Simulation summary

Calculations on BiCaO<sub>6</sub>P (No. 149) with MACE-MPA-0 (machine-learned potential) yield an E<sub>f</sub> of -1.95 eV per atom. With MACE-MPA-0 (machine-learned potential), we obtain for Al<sub>2</sub>InN<sub>4</sub>Sc (No. 12) an average volume per atom of 10.3 A^3/atom.